Simulation summary

formula; space group; case; method; remark; result
cubic gallium(III) antimonide; F-43m; Zr on Ga's site at the antiphase boundary on (110), q = +1, with respect to the same defect in the bulk; PBEsol on rescaled r2SCAN geometries (VASP); not checked against measurements; "relative energy of the site adjacent to 1 Ga and 3 Sb atoms at a distance of 1.0 Å from the middle of the fault 0.463 eV; segregation energy at a site with 4 antimony neighbours, 3.3 Å from the fault centre -0.028 eV"
cubic aluminium; Fm-3m; In on Al's site at the coherent twin boundary on (111), bulk site taken as the zero of energy; RPBE on rescaled r2SCAN geometries (VASP); not checked against measurements; "E_seg (hexagonal stacking, 0.0 Å from the fault midplane) -0.053 eV; relative energy of the site with local cubic stacking at a distance of 2.3 Å from the middle of the fault -0.009 eV"
cubic gallium(III) arsenide; F-43m; C on Ga's site at the coherent twin boundary on (111), rotational twin, q = +1, referenced to the corresponding bulk site on the polar fault's low-energy side; r2SCAN (VASP); "not checked against measurements; uncertain by about 0.005 eV from the potential step across the fault"; "E_site (hexagonal stacking, 1.2 Å from the fault midplane toward the anion face) 0.030 eV; site energy at 2.0 Å from the fault center toward the cation face (cubic stacking) -0.036 eV; relative energy of the site in a cubic-stacked layer 4.5 Å from the fault centre towards the anion-terminated face 0.015 eV; site energy at 5.3 Å from the fault center toward the cation face (cubic stacking) -0.005 eV"
hexagonal carborundum; P6_3mc; V on Si's site at the stacking fault (4,1) on (0001), 4H, Zhdanov sequence running toward the Si face, q = +1, with respect to the same defect at the bulk cubic site on the polar fault's low-energy side; HSE06 on r2SCAN geometries (VASP); "not checked against measurements; uncertain by about 0.005 eV from the potential step across the fault"; "site energy at 0.3 Å from the fault center toward the cation face (cubic stacking) 0.077 eV; relative energy of the site in a cubic-stacked layer 2.2 Å from the fault centre towards the anion-terminated face 0.023 eV; relative energy of the site in a cubic-stacked layer 4.7 Å from the fault centre towards the anion-terminated face 0.000 eV"
Si; Fd-3m; interstitial H at the extrinsic stacking fault on (111), charge +1, relative to its lowest site in the bulk; HSE06 on r2SCAN geometries (VASP); not checked against measurements; "segregation energy at a site with 2 silicon neighbours, 1.6 Å from the fault centre 0.010 eV; segregation energy at a site with 2 silicon neighbours, 3.1 Å from the fault centre -0.049 eV"
cubic germanium; Fd-3m; interstitial He at the extrinsic stacking fault on (111), net charge 0, measured from its minimum-energy position in the bulk; r2SCAN (VASP); not checked against measurements; "segregation energy at a site with 4 germanium neighbours, 0.4 Å from the fault centre 0.011 eV; segregation energy at a site with 6 germanium neighbours, 3.3 Å from the fault centre -0.284 eV"
cubic boron monoarsenide; F-43m; Mg on B's site at the coherent twin boundary on (111), rotational twin, q = -1, referenced to the corresponding bulk site on the polar fault's low-energy side; PBEsol on rescaled r2SCAN geometries (VASP); "not checked against measurements; uncertain by about 0.005 eV from the potential step across the fault"; "E_site (hexagonal stacking, 1.1 Å from the fault midplane toward the anion face) -0.078 eV; site energy at 1.7 Å from the fault center toward the cation face (cubic stacking) -0.139 eV"
cubic gallium(III) phosphide; F-43m; Cd on Ga's site at the antiphase boundary on (110), after in-plane sliding from the ideal configuration, defect charge -1, with respect to the same defect in the bulk; r2SCAN (VASP); "not checked against measurements; the reference site may not be converged"; "relative energy of the site adjacent to 3 P and 1 Ga atoms at a distance of 0.9 Å from the middle of the fault 0.246 eV; segregation energy at a site with 4 phosphorus neighbours, 2.9 Å from the fault centre -0.162 eV; segregation energy at a site with 4 phosphorus neighbours, 4.9 Å from the fault centre 0.035 eV; segregation energy at a site with 4 phosphorus neighbours, 6.8 Å from the fault centre -0.092 eV"
Ru; Fm-3m; Si on Ru's site at the intrinsic stacking fault on (111), relative to its site in the bulk; PBEsol on rescaled r2SCAN geometries (VASP); "not checked against measurements; the reference site may not be converged"; "E_seg (hexagonal stacking, 1.1 Å from the fault midplane) 0.277 eV; relative energy of the site with local cubic stacking at a distance of 3.2 Å from the middle of the fault 0.110 eV; relative energy of the site with local cubic stacking at a distance of 5.4 Å from the middle of the fault -0.048 eV"
cubic indium(III) phosphide; F-43m; Se on P's site at the coherent twin boundary on (111), rotational twin, q = +1, referenced to the corresponding bulk site on the polar fault's low-energy side; PBEsol on rescaled r2SCAN geometries (VASP); "not checked against measurements; uncertain by about 0.005 eV from the potential step across the fault"; "segregation energy in a hexagonally stacked layer 1.3 Å from the fault centre towards the cation face -0.009 eV; relative energy of the site in a cubic-stacked layer 2.1 Å from the fault centre towards the anion-terminated face 0.014 eV"
Pd; Fm-3m; solute In on the (111) surface, unreconstructed, with the A step (close-packed, with a square microfacet), on the vicinal (557) surface with terraces 13.4 Å wide, one In per 8.2 Å of step, relative to In in place of a top-layer Pd atom in the terrace's middle; GGA-PBEsol; not checked against measurements; "relative energy of the solute on a step-edge Pd lattice site -0.03 eV; substitutional site energy at a surface-layer Pd position at the step bottom 0.11 eV; site energy of the solute adsorbed at the step, with a bulk reservoir for the extra palladium atom 0.26 eV; relative energy of the adatom-on-terrace configuration (additional Pd atom taken at the bulk energy per atom) 1.07 eV"
cubic copper; Fm-3m; solute Ag on the (111) surface, unreconstructed vicinal (557) surface, A-type steps, terrace width 12.4 Å, one Ag per 7.6 Å of step length, relative to Ag substituting for a surface Cu atom at the terrace center; RPBE on rescaled PBEsol geometries; not checked against measurements; "relative energy of the solute on a step-edge Cu lattice site -0.18 eV; substitutional site energy at a surface-layer Cu position at the step bottom 0.07 eV; site energy of the solute adsorbed at the step, with a bulk reservoir for the extra copper atom -0.14 eV; relative energy of the adatom-on-terrace configuration (additional Cu atom taken at the bulk energy per atom) 0.21 eV"